Computed values

compound & system & method & remark & result \\
\hline
AlHF* dissociation to AlH* + F* on the RuAl(110) surface exposing both Al and Ru & - & RPBE//rev-vdW-DF2 & the top lies below the separated reactants or products & activation energy from the adsorbed reactant 1.59 eV \\
reaction Ni(dmap)2* → Ni(dmap)* + dmap* on Al-terminated Ni2Al3(10-11) & dmap: 1-dimethylamino-2-propoxide & rev-vdW-DF2 & this method missed its lab check & activation energy from the adsorbed reactant 0.33 eV; apparent activation energy relative to the gas-phase reactant -5.06 eV \\
the reaction IrCl3* → IrCl2* + Cl* on Ir(111) precovered with 15.5 Zn per nm² & 1.03 nm² cell & optB88-vdW//rev-vdW-DF2 & the same calculation in rev-vdW-DF2 missed its lab check on clean surfaces' barriers; it may split as it lands & activation energy from the adsorbed reactant 0.13 eV \\
NiCl2(ads) → NiCl(ads) + Cl(ads) on NiSi2(111) (Si termination, Si precoverage 15.6 nm⁻²) & in-plane cell area 1.15 nm² & r2SCAN+rVV10//rev-vdW-DF2 & the same calculation in rev-vdW-DF2 missed its lab check on clean surfaces' barriers; an adsorbed state may be short-lived; it may split as it lands & activation energy from the adsorbed reactant 0.04 eV \\
the reaction MoH2(EtCp)2* → MoH2(cyclo[C(CH2CH2)CHCHCHCH])(EtCp)* + H* on Mo(110) precovered with 9.1 O per nm² & 1.75 nm² cell & r2SCAN+rVV10//rev-vdW-DF2 & the same calculation in rev-vdW-DF2 missed its lab check on clean surfaces' barriers; an adsorbate's ring lies on the surface, and has nearly left its metal & activation energy from the adsorbed reactant 0.97 eV \\
O2(ads) → 2 O(ads) on the Ru(10-15) surface with a preadsorbed dmbd coverage of 1.2 nm⁻² & 1.69 nm² cell, dmbd: 2,3-dimethylbutadiene & RPBE//rev-vdW-DF2 & an adsorbed state may be short-lived; it may split as it lands & activation energy from the adsorbed reactant 0.01 eV \\
Si2H6(ads) → SiH3SiH2(ads) + H(ads) on Si-terminated tetragonal WSi2(112), CH3-precovered at 4.8 nm⁻² & in-plane cell area 1.24 nm² & r2SCAN+rVV10//rev-vdW-DF2 & the same calculation in rev-vdW-DF2 missed its lab check on clean surfaces' barriers & activation energy from the adsorbed reactant 0.72 eV; apparent activation energy relative to the gas-phase reactant 0.46 eV; transition-state destabilization relative to the clean surface, both energies referenced to the gas (positive = less stable) 0.54 eV \\
dmap release from adsorbed SiCl3OCH(CH2N(CH3)2)(CH3) to give adsorbed dmap and adsorbed SiCl3 on Ni/Si-terminated NiSi(010) (axes b < a < c) & dmap: 1-dimethylamino-2-propoxide & r2SCAN+rVV10//rev-vdW-DF2 & the same calculation in rev-vdW-DF2 missed its lab check; the surface itself rearranges; it probably has a faster way to split; only an estimate, as no saddle converged & activation energy from the adsorbed reactant 0.92 eV; apparent activation energy relative to the gas-phase reactant -0.72 eV \\
the reaction AlH2(N(CH3)2)* → AlH2* + N(CH3)2* on Al/Cu-terminated θ-CuAl2(101) & - & RPBE//rev-vdW-DF2 & - & activation energy from the adsorbed reactant 0.62 eV; apparent activation energy relative to the gas-phase reactant -0.42 eV \\
surface reaction Rh(hfac)(CO)2* -> Rh(CF3C(O)CC(CF3)O)(CO)2* + H* over the (111) facet of Rh precovered with 23.5 B per nm² & 1.57 nm² cell, hfac: hexafluoroacetylacetonate & r2SCAN+rVV10//rev-vdW-DF2 & the same calculation in rev-vdW-DF2 missed its lab check on clean surfaces' barriers; the surface itself rearranges; the layer has a lower arrangement that the search missed; the barrier may be too high, as the path starts above the reactants' lowest state; the layer rearranges into a higher form than its reference, and a lower one may exist; the search may have missed a lower arrangement of the layer; only an estimate, as no saddle converged; the slab's lower magnetic state isn't used & activation energy from the adsorbed reactant 2.02 eV \\
reaction HfCp2Cl* → HfCpCl* + (Cp)* on Hf/N-terminated HfN(100) & - & optB88-vdW//rev-vdW-DF2 & the same calculation in rev-vdW-DF2 missed its lab check & activation energy from the adsorbed reactant 0.06 eV \\
reaction Co(tmeda)Cl2* → CoCl2* + tmeda* on Si-terminated CoSi2(111) precovered with 5.4 CH3 per nm² & 1.49 nm² cell, tmeda: tetramethylethylenediamine & optB88-vdW//rev-vdW-DF2 & the same calculation in rev-vdW-DF2 missed its lab check on clean surfaces' barriers; the surface itself rearranges; DFT didn't follow the whole path & activation energy from the adsorbed reactant 1.03 eV; transition-state destabilization relative to the clean surface, both energies referenced to the gas (positive = less stable) 0.50 eV \\
bond cleavage in Ta(CH3)3(NH3)Cl2* yielding Ta(CH3)3(NH2)Cl2* + H* on ε-TaN(10-11) terminated by N atoms & - & rev-vdW-DF2 & this method missed its lab check; the barrier may be far too high, as the path may not begin at the reactant's lowest pose; only an estimate, as no saddle converged; further bonds break past the saddle & activation energy from the adsorbed reactant 1.42 eV \\
dissociation of adsorbed SiH4 into SiH3* and H* on Si-terminated TaSi2(10-12) bearing 3.9 N(CH3)2 per nm² & in-plane cell area 1.53 nm² & RPBE//rev-vdW-DF2 & the layer rearranges into a higher form than its reference, and a lower one may exist; the reactant is unbound in this method, so this means little & activation energy from the adsorbed reactant 0.06 eV \\
AlH3Cl* → AlH2Cl* + H* step on a η2-CuAl(001) slab with Al/Cu termination, Miller indices referred to axes b < c < a & - & rev-vdW-DF2 & this method missed its lab check & activation energy from the adsorbed reactant 0.47 eV \\
AlH(CH3)2* → AlH(CH3)* + CH3* step on a mixed Al/Ni-terminated NiAl(110) slab carrying 3.7 co-adsorbed Cp per nm² & in-plane cell area 1.64 nm² & rev-vdW-DF2 & this method missed its lab check on clean surfaces' barriers; the layer rearranges into a higher form than its reference, and a lower one may exist; the barrier may be far too high, as the path may not begin at the reactant's lowest pose & activation energy from the adsorbed reactant 0.55 eV \\
Al(C2H5)3_ad → Al(C2H5)2_ad + C2H5_ad on Br-precovered Al3Ta(110) (Al-term., 5.7 Br_ad/nm²) & in-plane cell area 1.4 nm² & RPBE//rev-vdW-DF2 & an adsorbed state may be short-lived; the barrier may be far too high, as the path may not begin at the reactant's lowest pose; the layer rearranges into a higher form than its reference, and a lower one may exist; only an estimate, as no saddle converged; the reactant is unbound in this method, so this means little & activation energy from the adsorbed reactant 0.16 eV \\
bond scission in adsorbed SiHBr3 yielding SiHBr2* + Br* on the Si/Ti-terminated (131) plane of the C54 polymorph of TiSi2 (Miller indices for a < b < c) & - & optB88-vdW//rev-vdW-DF2 & the same calculation in rev-vdW-DF2 missed its lab check; it probably has a faster way to split; further bonds break past the saddle & activation energy from the adsorbed reactant 0.02 eV; apparent activation energy relative to the gas-phase reactant -1.27 eV \\
CH3N(CH3)CH2CH(O)N(CH3)CH3(ads) → CH3N(CH3)CH2CHN(CH3)CH3(ads) + O(ads) on the Co(0001) surface & - & RPBE//rev-vdW-DF2 & - & activation energy from the adsorbed reactant 0.51 eV \\
surface reaction CCHCHC(O)CCHCHC_ads → CCHCHCO_ads + CCHCHC_ads over Pt(111) & - & RPBE//rev-vdW-DF2 & - & activation energy from the adsorbed reactant 0.96 eV \\
MoCl3(ads) → MoCl2(ads) + Cl(ads) on Mo3Si(110) (Si termination, Si precoverage 17.7 nm⁻²) & in-plane cell area 1.35 nm² & rev-vdW-DF2 & this method missed its lab check on clean surfaces' barriers; the surface itself rearranges; an adsorbed state may be short-lived; the search may have missed a lower arrangement of the layer & activation energy from the adsorbed reactant 0.15 eV; reverse activation barrier from the separately adsorbed products 0.85 eV \\
NH3* → NH2* + H* on Ru/Si-terminated CsCl-type RuSi(110) with 10.3 Si/nm² preadsorbed & in-plane cell area 0.97 nm² & rev-vdW-DF2 & this method missed its lab check on clean surfaces' barriers & activation energy from the adsorbed reactant 0.43 eV; reverse activation barrier from the separately adsorbed products 0.71 eV; apparent activation energy relative to the gas-phase reactant -0.32 eV; transition-state destabilization relative to the clean surface, both energies referenced to the gas (positive = less stable) -0.77 eV \\
Cp ligand loss from Al(CH3CH(CH2)CH3)2(Cp)* to give Al(CH3CH(CH2)CH3)2* and adsorbed Cp on the Al/Co-terminated (110) surface of CoAl & - & rev-vdW-DF2 & this method missed its lab check; an adsorbate's ring lies on the surface, and has nearly left its metal; the barrier may be too low, as DFT didn't follow the whole path & activation energy from the adsorbed reactant 0.61 eV \\
the reaction HI* → H* + I* on Si-terminated PtSi(011) (axes b < a < c) precovered with 6.3 I per nm² & 1.58 nm² cell & r2SCAN+rVV10//rev-vdW-DF2 & the same calculation in rev-vdW-DF2 missed its lab check on clean surfaces' barriers; the surface itself rearranges & activation energy from the adsorbed reactant 0.85 eV; reverse activation barrier from the separately adsorbed products 0.84 eV; apparent activation energy relative to the gas-phase reactant 0.57 eV \\